{"formula": "BSeF", "sg": "Amm2", "xc": "mBEEF", "conduction-band effective mass [mₑ]": 0.70}
{"formula": "TaNb₃AsBi₃", "sg": "Pmm2", "case": "under uniaxial strain of +2.4% in the [010] direction", "xc": "WC", "average DOS within approximately ±0.2 eV of the Fermi level [states/eV per atom]": 0.308}
{"formula": "Ni₂ZnCa₂", "sg": "Immm", "case": "ε_biax = +1.6% in the (100) plane", "xc": "SevenNet-l3i5 (machine-learned potential)", "minimum optical phonon frequency ω_min at the Γ point (imaginary modes negative) [cm⁻¹]": 89.85}
{"formula": "CrTa₃", "sg": "P4/mmm", "case": "ε_biax = +2% in the (100) plane", "xc": "DFT-LDA", "average DOS within approximately ±0.2 eV of the Fermi level [states/eV per atom]": 1.136, "mean Fermi speed [10⁵ m/s]": 4.586, "elastic strain energy [meV atom⁻¹]": 9.752, "mean in-plane stress (negative in compression) [GPa]": 5.337}